FeB in Pnma, -0.5% biaxial strain in the (001) plane / GGA-PBEsol / distance from B to its farthest first-shell neighbor: 1.789 Å / out-of-plane strain normal to (001): 0.414 %
C1 O2 Ti2 in I-4m2 / GGA-PBE (remark: without LO-TO splitting) / maximum zone-center phonon frequency (no LO-TO splitting): 734 cm-1